gas-phase reaction Zn(OMe)2 + H2S → Zn(OMe)(SH) + MeOH; transition-state theory on CCSD(T)//PBE0-D3(BJ) (remark: not checked against measurements; the reactants first form a complex; the barrier from the reactants' complex may be much higher); log10 of the effective first-order rate constant in s⁻¹ for 100 Pa of coreactant at 200 °C: 4.9; log10 of the effective first-order rate constant in s⁻¹ for 100 Pa of coreactant at 300 °C: 4.5; log10 of the effective first-order rate constant in s⁻¹ for 100 Pa of coreactant at 400 °C: 4.3
gaseous MoF4(SMe), name: tetrafluoro(methanethiolato)molybdenum; ωB97M-V//ωB97X-D3(BJ) (remark: not checked against measurements); IP_ad: 9.40 eV